Computed values

(100) orthorhombic PtGe surface, 5.7-Å-thick slab by LDA → mean distance to the closest neighbouring atom 2.447 Å, slab thickness d between the centres of the outermost atoms 4.740 Å, separation of the closest pair of atoms 2.444 Å
rhombohedral GeSe (R3m), 2D form, 1L nanosheet by rev-vdW-DF2 → mean distance to the closest neighbouring atom 2.554 Å, vertical distance between the top and bottom atoms 1.447 Å, lattice parameter a 3.645 Å
(11$\bar{2}$0) TaLi$_2$SbO$_6$ surface (R$\bar{3}$), 5.2-Å-thick slab by PBE → mean distance to the closest neighbouring atom 1.923 Å, slab thickness d between the centres of the outermost atoms 4.822 Å, separation of the closest pair of atoms 1.803 Å
(100) FeB-type TiSi surface (Pnma), 12.9-Å-thick slab by PBEsol → mean distance to the closest neighbouring atom 2.451 Å, slab thickness d between the centres of the outermost atoms 11.32 Å, separation of the closest pair of atoms 2.369 Å
WNbS$_4$ (Cm), 2D form, number of layers: 2 by PBE+D3(BJ) → mean distance to the closest neighbouring atom 2.419 Å, vertical distance between the top and bottom atoms 9.069 Å, average layer-to-layer distance 5.912 Å
(0001) Ni$_9$PtFe$_2$ surface (P$\bar{3}$m1), 6.2-Å-thick slab by PBE → mean distance to the closest neighbouring atom 2.519 Å, slab thickness d between the centres of the outermost atoms 4.136 Å, separation of the closest pair of atoms 2.511 Å
PtSnSe$_4$ (P2/c), 2D form, 1L nanosheet by rev-vdW-DF2 → mean distance to the closest neighbouring atom 2.555 Å, vertical distance between the top and bottom atoms 3.042 Å, lattice parameter a 6.518 Å, unit-cell parameter b 7.556 Å
Ti3Ta3Ru4Cu2 (P-3m1), (10-10) surface, 7.6 Å film by PBE → mean distance to the closest neighbouring atom 2.557 Å, slab thickness d between the centres of the outermost atoms 6.181 Å, separation of the closest pair of atoms 2.503 Å
Cs3BrI2 (P4/mmm), (110) surface, 12.5 Å film by PBEsol → mean distance to the closest neighbouring atom 3.730 Å, slab thickness d between the centres of the outermost atoms 9.577 Å, separation of the closest pair of atoms 3.585 Å
(001) RbF surface (Fm$\bar{3}$m), 16.4-Å-thick slab by LDA → mean distance to the closest neighbouring atom 2.712 Å, slab thickness d between the centres of the outermost atoms 13.69 Å, separation of the closest pair of atoms 2.691 Å
rock-salt LuSe (Fm-3m), (110) surface, 3.9 Å film by PBEsol → mean distance to the closest neighbouring atom 2.661 Å, slab thickness d between the centres of the outermost atoms 2.480 Å, separation of the closest pair of atoms 2.661 Å
(10$\bar{1}$0) RhLiRb$_2$Cl$_6$ surface (P$\bar{3}$m1), 6.0-Å-thick slab by PBEsol → mean distance to the closest neighbouring atom 2.538 Å, slab thickness d between the centres of the outermost atoms 3.747 Å, separation of the closest pair of atoms 2.346 Å